First-principles data

When the etch step (*Si)GeH2Cl → *SiCl + GeH2(g) (GeH2 leaving) on Si(111), with one H on each top Si atom (1.15 nm² cell) is calculated with r2SCAN+rVV10 (remark: the saddle covers only part of the step), the Si-Cl distance at the transition state (a bond that the reaction forms) is 2.29 Å, the Ge-Cl distance at the transition state (a bond that the reaction breaks) is 2.45 Å, the Ge-Si distance at the transition state (a bond that the reaction breaks) is 2.92 Å and the lower bound on the transition state's imaginary frequency is 117 cm-1.

We ran r2SCAN+rVV10 on a surface Al atom (bonded to 6 Ni and 3 Al, and to O of the adsorbate; level with the adsorbate-free surface's top heavy atom; one of 2 alike) beside reacted acetic acid (split into C2H3O (on Al and Ni) and OH (on Al and Ni)) on bare NiAl (110) substrate (areal coverage of 1.08 per square nanometer) (remark: other products may be lower) and found that its shortest bond length Al-Ni is 2.43 Å, its longest bond length Al-Ni is 2.63 Å, its shortest bond length Al-Al is 2.83 Å, its longest bond length Al-Al is 2.99 Å and its bond length Al-O (to the adsorbate) is 1.80 Å.

We ran RPBE//rev-vdW-DF2 on CH2C(CH2)NH2 adsorbed on Cu(111) (remark: the same calculation in rev-vdW-DF2 missed its lab check) and found that its formation energy (against CH4(g), NH3(g) and H2(g)) is 4.56 eV.

When a rearranged form of amorphous HfO2 with F, after adsorbing 6.7 HF per nm² (1.20 nm² cell) is calculated with r2SCAN+rVV10 (remark: a rebuilt layer, which a real surface needn't reach; one patch of a glass that a learned potential made), the number of broken back bonds in the cell is 10.

We ran DD-PBE0 on HSE06 geometries on an As$_{N}$ center in wurtzite gallium nitride (P6$_{3}$mc) (charge +1, spin 1/2, about C1 symmetry, nucleus: Ga with 3 N at 1.92 to 1.93 Å and 1 As at 2.28 Å, 2.28 Å from the atom with the most spin) (remark: the isotropic part lacks core polarization) and found that its isotropic ⁶⁹Ga hyperfine coupling a is -49.9 MHz and its axial ⁶⁹Ga hyperfine coupling b (A∥ = a + 2b) is 1.55 MHz.

We ran LAK on r2SCAN geometries on an O atom (bonded to 3 Ga; 2.68 Å from the defect) at an O vacancy holding one H (charge +1; as H on metal; the missing O was bonded to 3 Ga; nearest metals Ga at 1.6 Å, Ga at 2.1 Å, Ga at 2.7 Å, Ga at 2.8 Å and In at 3.3 Å) in InGaZnO$_{4}$ quenched into the amorphous state at 3 K ps⁻¹ (remark: such values missed their lab check; a learned potential made the glass; includes a lasting rearrangement of the glass) and found that its quadrupole coupling C_Q of ¹⁷O is 4.67 MHz.

We ran RPBE//rev-vdW-DF2 on Mo/N-terminated β-Mo$_{2}$N(001) with adsorbed C$_{6}$H$_{6}$ (remark: the same calculation in rev-vdW-DF2 missed its lab check) and found that its adsorption energy (negative if bound) is -0.90 eV and its formation energy (against CH4(g) and H2(g)) is 6.10 eV.

When Sn-substituted Pbca HfO$_{2}$ (antipolar orthorhombic), Sn/(all cations) = 37.5% (unstressed, disorder represented by a single Hf$_{20}$Sn$_{12}$O$_{64}$ quasirandom cell) is calculated with r²SCAN (remark: not checked against measurements), the theoretical band gap (counting any defect levels) is 3.50 eV.